With rev-vdW-DF2, we obtain for the reaction Co(CH3CH(CH2)CH3)Cl* + H* → CoCl* + CH3CH(CH3)CH3* on Al/Co-terminated CoAl(110) (remark: this method missed its lab check; the program warned about an electronic state) an activation energy relative to the separately adsorbed reactants of 0.96 eV.
With r2SCAN meta-GGA, we obtain for monoclinic (P21/c) HfO2 with Ca on 6.25% of the cation sites and Mo on 6.25% of the cation sites (stress-free, one quasi-random Hf28Ca2Mo2O64 cell) (remark: not checked against measurements) a total energy difference with respect to the polar Pca2_1 polymorph of -45.9 meV per formula unit.
Calculations on the first intermediate in the aqueous cleavage of the Si-Si bond of Si(SiH3)(NH2)(OH)-SiH3 (a cluster model of silicon with nitrogen) by OH⁻ (3 further explicit waters, etchant at 1 mol/L, associative path; at this point: adduct) with B3LYP-D4/C-PCM yield a Si-Si bond distance (bond to the leaving group) of 2.492 Å.
With optB88-vdW//rev-vdW-DF2, we obtain for the Rh(2,4-pentanedionate)3 surface species on (111)-oriented rhodium (acac: acetylacetonate) (remark: the same calculation in rev-vdW-DF2 missed its lab check) an E_ads (negative if bound) of -2.52 eV and a ΔE_form (ref. Rh(s), CH4(g), H2O(g), H2(g)) of 13.61 eV.
With r2SCAN+rVV10 on r2SCAN geometries, we obtain for an Pb atom dissolved interstitially in amorphous Al2O3 (charge +1, Fermi level at mid-gap, mean over cells' lowest sites) (remark: not checked against measurements; a learned potential made the glass; the glass settled further in some cells) an incorporation energy with respect to bulk Pb of 2.35 eV and an E_sol vs. isolated Pb atom of -0.75 eV.
With B3LYP-D4/C-PCM with no outer waters, we obtain for [Mo(OH)(H2O)5]²⁺ in aqueous solution (octahedral, quartet) a highest harmonic frequency of 3804 cm-1.
Calculations on the Au-C pair (Au(Si)–C(Si)) in diamond cubic Si (charge 0, spin 1/2, about Cs symmetry, nucleus: C with 3 Si at 1.93 Å and 1 Au at 2.23 Å, part of the defect, 4.08 Å from the atom with the most spin) with HSE06 hybrid DFT yield an isotropic HFCC for ¹³C of -4.76 MHz, a dipolar ¹³C hyperfine coupling constant T (A∥ = a_iso + 2T) of 2.15 MHz, a net spin within the atom's Voronoi cell of 0.015 electrons, a s-projected spin magnetization within the atom's PAW sphere of -0.001 electrons and an atomic p spin population ρ_p (PAW sphere) of 0.005 electrons.
With r2SCAN-D4//ωB97X-D3(BJ), we obtain for the gas-phase abstraction Ru(cymene)(chd) + H → Ru(cyclo[CH2CHCHCHCHCH])(cymene) + H2 (chd: 1,3-cyclohexadiene, cymene: p-cymene) (remark: the same calculation in ωB97M-V missed its lab check on transition metals' reaction enthalpies) a heat of reaction ΔH at 298 K of -84.9 kJ mol⁻¹.
Calculations on an ordered monolayer of the aminosilane C12H29NSi (O-H* + R-SiMe2(NMe2) → O-SiMe2R* + HNMe2, R = octyl) on α-Al2O3(0001) hydroxylated to 15.3 bridge-bonded OH per nm² (2.04 molecules per nm², 2 per cell) with r2SCAN+rVV10 on rev-vdW-DF2 geometries (remark: this kind of calculation missed its lab check; such changes were mostly too negative) yield a ΔWF upon coating (vacuum-level offset, band bending not included) of 0.64 eV.
With DD-r2SCAN, we obtain for a vacancy of O next to a vacancy of O in cubic Y2O3 (space group Ia-3) (in its lowest form at each charge) (remark: not checked against measurements) a ΔV_rel (q = +1, E_F = E_V) of 1.8 Å^3 and a defect relaxation volume in charge state +1 at E_F = E_CBM of 6.4 Å^3.
Calculations on GeF4 adsorbed on bare Cu(111) (coverage 1.14 per nm², reacted: split into GeF3 (on Cu) and F (on Cu), 1 Ge-F bond opened) with rev-vdW-DF2 (remark: the same calculation in r2SCAN+rVV10 missed its lab check; other products may be lower) yield a reactive chemisorption energy, gas-phase reference (negative = exothermic) of -1.09 eV.
With rev-vdW-DF2, we obtain for an ordered monolayer of the phosphonic acid C6H6F9O3P (R-PO(OH)2 → RPO3H* + H*, R = 1H,1H,2H,2H-perfluorohexyl, H* on a surface anion) on bare monoclinic HfO2(-111) (3.44 molecules per nm², 3 per cell) (remark: this kind of calculation missed its lab check; such changes were mostly too negative) a ΔWF upon coating (vacuum-level offset, band bending not included) of 0.07 eV.
With rev-vdW-DF2//r2SCAN+rVV10, we obtain for the reaction N-H* + MoOF4 → N-MoOF3* + HF at a full inhibitor layer of acetic acid (bound by AcOH + NH2* → C2H3O2* + NH3; 4.3 per nm²) on a-Si3N4 slab terminated by NH2 (4.3 nm⁻²) and NH (4.3 nm⁻²) (1.16 nm² cell) (remark: not checked against measurements; a structure isn't fully relaxed; from a constrained structure, not a true saddle; its edge-sharing tetrahedra may be unusually reactive; one patch of a glass that a learned potential made; the slab has a lower form) an apparent barrier (transition state vs. separated reactants) of 0.28 eV, an E_a from the adsorbed state of 1.35 eV and a change in transition-state energy on inhibition, inhibited minus uninhibited, most favourable site on each surface of 0.87 eV.
With PBE0-D3(BJ)/SMD//B3LYP-D4, we obtain for the aqueous oxidation of the Si-Si bond of SiF-Si at a corner of a ten-atom cage cut from silicon and capped with H, as on a (111) face (a cluster model of silicon) by HO2⁻ (3 further explicit waters, etchant at 1 mol/L, an alternative to the lowest path found, multistep oxidation) (remark: this method missed its lab check) a largest free energy barrier at 25 °C measured from the reactants or any preceding minimum of 73.1 kJ mol⁻¹.
Calculations on the gas-phase reaction InH2Cl → InHCl + H with a collision-limit estimate on r2SCAN-D4//PBE0-D3(BJ) (remark: not checked against measurements) yield a log₁₀ of the upper-bound high-pressure-limit rate coefficient in s⁻¹ at 200 °C of -13.7, a log₁₀ of the upper-bound high-pressure-limit rate coefficient in s⁻¹ at 300 °C of -8.4 and a log₁₀ of the upper-bound high-pressure-limit rate coefficient in s⁻¹ at 400 °C of -4.7.
With LAK on r2SCAN geometries, we obtain for an O atom (bonded to 1 In, 1 Ga and 2 Zn; 3.53 Å from the defect) at interstitial H (charge -1; as a hydroxyl; nearest metals Zn at 2.5 Å, Zn at 2.6 Å, In at 2.6 Å, In at 2.8 Å and Ga at 2.8 Å) in amorphous InGaZnO_x (In/Ga/Zn molar ratio 2/1/1) (remark: such values missed their lab check; a learned potential made the glass; metals trap two of the electrons, and in HSE06 such forms are almost never as stable as charge +1; includes a lasting rearrangement of the glass) a C_Q (e²qQ/h) of ¹⁷O of 4.11 MHz.
Calculations on Ru at the Σ7 (321)/[-111] symmetric tilt GB in bcc Mo (substituting for Mo 0.8 Å from the boundary plane, one solute atom per 0.93 nm²) with r2SCAN meta-GGA (remark: this method missed its lab check) yield a dopant or impurity segregation energy, bulk Mo substitutional site as zero (negative if trapped) of -0.55 eV.
Calculations on a threefold-coordinated Si atom with one dangling bond and three Si neighbours, near the interface between Al2O3 and Si(001) (0.5 Å into the Si from interface 2, the lower (001) face of Si against Al2O3, total charge 0, reaction: Si• + HF → Si-F + H) with HSE06 hybrid DFT (remark: one path at one site in one model; the released atom ends up bonded, not free; an end point may not be fully relaxed; more than one step, with one saddle converged; the path dips below its end; the products have a lower arrangement; not checked against measurements) yield an activation energy of the reverse reaction of 0.68 eV.
Calculations on gaseous CH3F with PBE0-D3(BJ) yield a C-H bond distance of 1.09 Å and a C-F bond distance of 1.38 Å.
With r2SCAN+rVV10, we obtain for one Kr atom in borophosphosilicate glass with a 3:2:14 molar ratio of boron to phosphorus to silicon (model composition Si28B6P4O75) (at one cell's bottleneck, in a ring of 5 Si, 2 B and 7 O atoms, centred 2.01 Å from the nearest atom of the undisturbed glass, closest contact Kr to O 2.63 Å) (remark: not checked against measurements; the glass is a bond-switching model; bonds of the glass change; counted from a lower form of the glass) a permeation barrier (highest point on the lowest-barrier path through the glass, relative to the free gas) of 2.20 eV, a diffusion activation energy E_D (maximum along the most favourable pathway through the glass, measured from the most stable site) of 2.42 eV and a ZPE correction to the activation energy of permeation of 0.02 eV.
With RPBE on rescaled r2SCAN geometries, we obtain for a suspended (11-20)-oriented film, 1.76 nm in thickness, of TaN (tantalum nitride) (space group P-6m2) (12 atomic layers, 300 K, current along [1-100]) (remark: not checked against measurements) a ballistic conductance divided by width (G_b/W) of 2.42 G₀/nm, a ballistic conductance per unit area of 0.106 ×10¹⁵ S/m², a ratio of ballistic conductance per cross-sectional area to that of the bulk of 2.55, a bulk-normalized conductivity (CRTA, same τ as bulk) of 1.56 and a G↑/(G↑ + G↓) in the ballistic limit (↑ = majority spin) of 64 %.
With LC-ωPBE-D3(BJ)/SMD//B3LYP-D4, we obtain for neutral Ga–As bond hydrolysis in Ga(OH)2(H2O)–AsH2 (GaAs cluster model) in water (4 further explicit waters, in pure water, hydrolysis) (remark: this method missed its lab check; in ωB97M-V/SMD it lies below a neighboring minimum, so is no barrier from that side; includes the metal's uptake of water; the metal may hold too few waters) a ΔG(isolated reactants → transition state 2) for cleavage of the Ga–As bond at 25 °C of 19.0 kJ mol⁻¹.
With DFT-LDA, we obtain for polar orthorhombic (Pca21) Hf0.5Zr0.5O2 with Y on 6.25% of the cation sites and compensating vacancies on 1.56% of the O sites ((111) film at +1% biaxial strain, one quasi-random Hf15Zr15Y2O63 cell, lowest unconstrained path found for polarization reversal in 32 formula units) (remark: not checked against measurements) a polarization reversal barrier of 28.4 meV per formula unit.
Calculations on interstitial C next to interstitial H in C (space group Fd-3m) (in its lowest form at each charge) with HSE06 hybrid DFT yield a (0/-1) charge transition level above the VBM at -1.5% hydrostatic volume change of 4.248 eV, a (0/-1) charge transition level above the VBM at +1.5% hydrostatic volume change of 4.225 eV, an E_v-referenced 0/-1 charge-state transition energy at -2% biaxial strain in the (001) plane, most favourable orientation of 3.994 eV, an E_v-referenced 0/-1 charge-state transition energy at +2% biaxial strain in the (001) plane, most favourable orientation of 3.897 eV, a (0/-1) charge transition level above the VBM at -1% strain under uniaxial stress along [110], most favorable defect orientation of 4.147 eV and a (0/-1) charge transition level above the VBM at +1% strain under uniaxial stress along [110], most favorable defect orientation of 4.151 eV.